Relaxed structures from a DFT study of Pd on Sn's site in SnO2 (P42/mnm)

They can include metastable forms and reference structures, such as a clean host or a free molecule. Learned potentials proposed many of the starting structures, and made any amorphous part.

A periodic cell (O80PdSn39, charge +1, net moment 1 μB), relaxed in HSEsol:
120
Lattice="9.4363 -4.7181 -6.3447 -4.7181 -9.4363 6.3447 -9.4363 4.7181 -6.3447" pbc="T T T"
O 0.899 -0.875 -11.158
O 1.422 -3.249 -9.529
O -1.445 -1.446 -9.517
Sn 0 0.001 -9.527
O -3.249 1.423 -9.529
O -3.813 -5.654 -7.923
O -0.926 -3.811 -7.926
O 3.801 -3.805 -7.939
Sn -2.359 -2.355 -7.916
Sn 2.35 -2.358 -7.931
O -3.803 -0.915 -7.93
O 0.909 -0.914 -7.938
O -5.632 0.923 -7.935
Pd -4.708 -9.425 -6.344
O -3.343 -8.065 -6.344
O -1.481 -6.2 -6.344
O 3.279 -6.164 -6.345
Sn -4.723 -4.718 -6.345
Sn -0.012 -4.732 -6.344
Sn 4.702 -4.709 -6.345
O -3.278 -3.278 -6.344
O 1.438 -3.282 -6.344
O 6.16 -3.284 -6.344
O -6.168 -1.439 -6.345
O -1.439 -1.44 -6.345
Sn -4.724 0.005 -6.345
O -7.994 1.447 -6.344
O -3.274 1.442 -6.344
O -5.595 -8.537 -4.814
O -0.927 -8.527 -4.764
O 3.82 -8.512 -4.76
Sn -7.075 -7.082 -4.77
Sn 2.358 -7.078 -4.758
O -3.813 -5.654 -4.766
O 0.908 -5.636 -4.76
O 5.665 -5.625 -4.775
O -5.636 -3.808 -4.756
O -0.926 -3.811 -4.763
O 3.801 -3.805 -4.75
Sn -7.077 -2.36 -4.757
Sn -2.359 -2.355 -4.773
Sn 2.35 -2.358 -4.758
O -8.524 -0.909 -4.751
O -3.803 -0.915 -4.759
O 0.909 -0.914 -4.751
O -5.632 0.923 -4.754
Sn -7.078 2.367 -4.769
Sn -2.373 -7.093 -4.743
Sn 7.053 -7.099 -4.709
O -1.468 -10.865 -3.179
Sn 4.711 -9.451 -3.167
Sn -0.003 -9.436 -3.171
O -3.28 -7.991 -3.162
O 1.445 -7.994 -3.174
O -6.148 -6.188 -3.18
O -1.45 -6.154 -3.17
O 3.281 -6.163 -3.176
Sn -9.44 -4.718 -3.173
Sn -4.725 -4.732 -3.177
Sn -0.004 -4.713 -3.174
Sn 4.722 -4.718 -3.17
O -7.991 -3.276 -3.17
O -3.282 -3.286 -3.198
O 1.422 -3.249 -3.16
O -10.886 -1.436 -3.175
O -6.155 -1.445 -3.168
O -1.445 -1.446 -3.172
Sn -9.44 0.005 -3.17
Sn -4.714 0 -3.174
Sn 0 0.001 -3.162
O -3.249 1.423 -3.16
O 6.154 -8.004 -3.146
Sn 2.361 -11.8 -1.574
O 0.91 -10.362 -1.589
O -5.634 -8.525 -1.594
O -0.914 -8.52 -1.585
O 3.8 -8.527 -1.588
Sn -7.077 -7.083 -1.586
Sn -2.353 -7.075 -1.581
Sn 2.359 -7.078 -1.587
O -8.519 -5.636 -1.592
O -3.785 -5.612 -1.581
O 0.913 -5.627 -1.593
O -10.363 -3.809 -1.58
O -5.616 -3.794 -1.584
O -0.907 -3.766 -1.57
Sn -11.809 -2.375 -1.601
Sn -7.078 -2.36 -1.587
Sn -2.384 -2.381 -1.636
Sn 2.358 -2.351 -1.576
O -8.529 -0.918 -1.585
O -3.771 -0.906 -1.57
O 0.9 -0.875 -1.53
O -1.448 -10.884 0
O 3.263 -10.872 0
Sn -4.715 -9.431 0
Sn 0.002 -9.441 0
O -3.276 -7.984 0
O 1.441 -7.99 0
O -10.869 -6.166 0
O -6.156 -6.163 0
O -1.44 -6.151 0
Sn -9.429 -4.722 0
Sn -4.715 -4.715 0
Sn 0.012 -4.726 0
O -7.989 -3.277 0
O -3.232 -3.227 0
O -1.338 -1.336 0
O 0.91 -10.362 1.59
O -5.634 -8.525 1.594
O -0.914 -8.52 1.585
Sn -7.077 -7.083 1.586
Sn -2.353 -7.075 1.582
O -8.519 -5.636 1.593
O -3.785 -5.612 1.582
O -0.907 -3.767 1.57
O -1.468 -10.865 3.179
O -3.28 -7.991 3.163
O -6.148 -6.188 3.18
O -5.595 -8.537 4.815

A periodic cell (O80PdSn39), relaxed in HSEsol:
120
Lattice="9.4363 -4.7181 -6.3447 -4.7181 -9.4363 6.3447 -9.4363 4.7181 -6.3447" pbc="T T T"
O 0.889 -0.89 -11.155
O 1.422 -3.259 -9.526
O -1.44 -1.438 -9.509
Sn 0 0 -9.535
O -3.251 1.431 -9.524
O -3.801 -5.635 -7.929
O -0.927 -3.811 -7.928
O 3.796 -3.799 -7.935
Sn -2.365 -2.357 -7.93
Sn 2.348 -2.36 -7.932
O -3.807 -0.911 -7.928
O 0.911 -0.914 -7.938
O -5.635 0.929 -7.936
O -3.318 -8.035 -6.344
O -1.466 -6.193 -6.344
O 3.273 -6.16 -6.345
Sn -4.718 -4.718 -6.344
Sn -0.016 -4.73 -6.345
Sn 4.714 -4.713 -6.345
O -3.278 -3.273 -6.344
O 1.431 -3.279 -6.344
O 6.15 -3.265 -6.344
O -6.167 -1.436 -6.345
O -1.445 -1.443 -6.345
Sn -4.725 0.013 -6.345
Sn 0 0 -6.345
O -7.985 1.43 -6.345
O -3.268 1.447 -6.344
O -5.608 -8.545 -4.811
O -0.918 -8.529 -4.76
O 3.808 -8.519 -4.759
Sn -7.062 -7.089 -4.769
Sn -2.383 -7.106 -4.76
Sn 2.359 -7.077 -4.758
Sn 7.101 -7.048 -4.76
O -3.801 -5.635 -4.76
O 0.91 -5.635 -4.759
O 5.635 -5.625 -4.76
O -5.628 -3.798 -4.756
O -0.927 -3.811 -4.762
O 3.796 -3.799 -4.754
Sn -7.077 -2.359 -4.758
Sn -2.365 -2.357 -4.759
Sn 2.348 -2.36 -4.757
O -8.527 -0.92 -4.755
O -3.807 -0.911 -4.761
O 0.911 -0.914 -4.751
O -5.635 0.928 -4.753
Sn -7.092 2.371 -4.769
O -1.467 -10.868 -3.179
Sn 0 -9.44 -3.171
Sn 4.729 -9.432 -3.173
O -3.278 -7.998 -3.164
O 1.446 -7.996 -3.173
O 6.168 -7.982 -3.18
O -6.14 -6.177 -3.182
O -1.45 -6.172 -3.18
O 3.272 -6.158 -3.173
Sn -9.437 -4.722 -3.173
Sn -4.707 -4.713 -3.172
Sn -0.011 -4.723 -3.173
Sn 4.718 -4.714 -3.171
O -7.991 -3.278 -3.171
O -3.269 -3.264 -3.164
O 1.422 -3.259 -3.163
O -10.886 -1.454 -3.164
O -6.164 -1.44 -3.171
O -1.44 -1.438 -3.18
Sn -9.447 -0.004 -3.172
Sn -4.718 0.004 -3.173
Sn 0 0 -3.154
O -3.252 1.432 -3.165
Sn 2.374 -11.807 -1.575
O 0.917 -10.364 -1.591
O -5.629 -8.522 -1.593
O -0.911 -8.525 -1.583
O 3.808 -8.516 -1.589
Sn -7.066 -7.076 -1.587
Sn -2.354 -7.079 -1.585
Sn 2.359 -7.077 -1.586
O -8.514 -5.637 -1.59
O -3.791 -5.625 -1.583
O 0.909 -5.638 -1.589
O -10.354 -3.811 -1.585
O -5.628 -3.801 -1.585
O -0.918 -3.801 -1.584
Sn -11.819 -2.388 -1.584
Sn -7.077 -2.359 -1.587
Sn -2.335 -2.33 -1.585
Sn 2.344 -2.347 -1.575
O -8.526 -0.917 -1.585
O -3.801 -0.907 -1.584
O 0.889 -0.891 -1.533
O -1.45 -10.883 0
O 3.267 -10.866 0
Sn 0.006 -9.449 0
O -3.273 -7.993 0
O 1.449 -8 0
O -10.868 -6.171 0
O -6.15 -6.157 0
O -1.44 -6.163 0
Sn -9.432 -4.723 0
Sn -4.703 -4.706 0
Sn -0.001 -4.718 0
O -7.992 -3.276 0
O -3.252 -3.243 0
O -1.4 -1.401 0
Pd 0 0 0
O 0.917 -10.365 1.592
O -5.629 -8.522 1.593
O -0.911 -8.525 1.583
Sn -7.066 -7.076 1.588
Sn -2.354 -7.079 1.585
O -8.514 -5.637 1.591
O -3.791 -5.625 1.583
O -0.918 -3.801 1.585
O -1.467 -10.867 3.179
O -3.278 -7.998 3.164
O -6.14 -6.177 3.182
O -5.608 -8.546 4.811

A periodic cell (O80PdSn39, charge -1, net moment 1 μB), relaxed in HSEsol:
120
Lattice="9.4363 -4.7181 -6.3447 -4.7181 -9.4363 6.3447 -9.4363 4.7181 -6.3447" pbc="T T T"
O 0.956 -0.958 -10.999
O 1.464 -3.319 -9.492
O -1.455 -1.44 -9.496
Sn 0.014 -0.014 -9.53
O -3.268 1.443 -9.52
O -3.805 -5.631 -7.939
O -0.926 -3.81 -7.925
O 3.797 -3.812 -7.92
Sn -2.371 -2.359 -7.931
Sn 2.354 -2.367 -7.92
O -3.818 -0.912 -7.928
O 0.919 -0.922 -7.914
O -5.65 0.931 -7.935
O 6.149 -3.26 -6.35
O -3.276 1.452 -6.354
O -3.301 -8.019 -6.346
O -1.461 -6.185 -6.344
O 3.276 -6.16 -6.345
Sn -4.722 -4.726 -6.348
Sn -0.018 -4.732 -6.342
Sn 4.726 -4.714 -6.342
O -3.282 -3.278 -6.346
O 1.433 -3.285 -6.335
O -6.17 -1.437 -6.346
O -1.453 -1.446 -6.345
Sn -4.732 0.018 -6.349
Sn 0 0 -6.345
O -7.983 1.428 -6.338
O -5.611 -8.541 -4.759
O -0.916 -8.529 -4.752
O 3.813 -8.505 -4.768
Sn -7.044 -7.107 -4.773
Sn -2.39 -7.113 -4.764
Sn 2.358 -7.076 -4.76
Sn 7.108 -7.043 -4.763
O -3.801 -5.63 -4.759
O 0.911 -5.637 -4.758
O 5.631 -5.625 -4.752
O -5.625 -3.794 -4.758
O -0.929 -3.812 -4.761
O 3.792 -3.803 -4.757
Sn -7.076 -2.359 -4.758
Sn -2.371 -2.359 -4.76
Sn 2.345 -2.359 -4.751
O -8.529 -0.928 -4.755
O -3.815 -0.911 -4.765
O 0.908 -0.912 -4.755
O -5.649 0.913 -4.76
Sn -7.088 2.365 -4.742
Sn 0.005 -9.447 -3.17
Sn 4.723 -9.427 -3.18
O -3.275 -7.984 -3.151
O 1.446 -7.995 -3.174
O 6.164 -7.984 -3.185
O -6.149 -6.162 -3.179
O -1.447 -6.17 -3.184
O 3.269 -6.156 -3.173
Sn -9.429 -4.731 -3.175
Sn -4.708 -4.713 -3.172
Sn -0.011 -4.722 -3.172
Sn 4.71 -4.705 -3.169
O -7.987 -3.279 -3.171
O -3.272 -3.266 -3.161
O 1.43 -3.274 -3.165
O -10.883 -1.452 -3.16
O -1.443 -1.452 -3.193
O -6.165 -1.441 -3.17
Sn -9.442 -0.009 -3.165
Sn -4.723 0.012 -3.174
O -3.312 1.476 -3.199
O -1.407 -10.911 -3.145
Sn 2.369 -11.801 -1.603
O 0.931 -10.348 -1.584
O -5.627 -8.524 -1.589
O -0.904 -8.524 -1.58
O 3.811 -8.508 -1.589
Sn -7.063 -7.077 -1.594
Sn -2.347 -7.077 -1.585
Sn 2.357 -7.077 -1.587
O -8.51 -5.633 -1.587
O -3.789 -5.624 -1.583
O 0.907 -5.642 -1.586
O -10.349 -3.81 -1.592
O -5.629 -3.799 -1.587
O -0.918 -3.806 -1.585
Sn -11.827 -2.392 -1.581
Sn -7.077 -2.36 -1.584
Sn -2.329 -2.323 -1.581
Sn 2.325 -2.328 -1.571
O -8.532 -0.93 -1.576
O -3.802 -0.907 -1.593
O 0.892 -0.895 -1.585
O -1.442 -10.888 0.01
O 3.264 -10.864 -0.006
Sn 0.013 -9.454 0.004
O -3.266 -7.99 0.001
O 1.451 -7.999 0.002
O -10.867 -6.175 0.006
O -6.151 -6.151 -0.01
O -1.436 -6.158 0.001
Sn -9.445 -4.721 -0.002
Sn -4.7 -4.704 -0.002
Sn 0.004 -4.71 0.004
O -7.995 -3.275 0
O -3.257 -3.25 0
O -1.418 -1.417 0.001
Pd 0 0 0
O 0.931 -10.367 1.591
O -5.637 -8.514 1.569
O -0.9 -8.523 1.583
Sn -7.072 -7.068 1.576
Sn -2.347 -7.076 1.586
O -8.516 -5.624 1.576
O -3.792 -5.626 1.581
O -0.914 -3.805 1.594
O -6.182 -6.117 3.147
O -1.451 -10.879 3.175
Sn -4.733 -9.422 3.186
O -3.264 -7.996 3.152
O -5.674 -8.477 4.655
